First-principles data

MnCu7 in Fm-3m was studied in r2SCAN meta-GGA, where its g(EF) equals 0.33 per eV per atom. As measured, Pt0.5Ni0.5 (alloy, disordered fcc, Fm-3m) has a band gap of 0 eV (a metal, no gap). Within HSE06 hybrid DFT, NiPt in Cm is found to have a calculated bandgap energy of 0.00 eV.